Computed values

| compound | symmetry | case | method | remark | isotropic ¹¹⁹Sn hyperfine coupling constant A_iso [MHz] | anisotropic ¹¹⁹Sn hyperfine coupling constant b (A∥ = a + 2b) [MHz] |
|---|---|---|---|---|---|---|
| rutile SnO2 | P42/mnm | Cd on Sn's site, charge -1, spin 1/2, about C2h symmetry, nucleus: Sn with 6 O at 2.01 to 2.08 Å, 3.63 Å from the atom with the most spin, mean of 4 alike | DD-PBE0 on HSE06 geometries | the isotropic part lacks core polarization | 70.4 | -1.56 |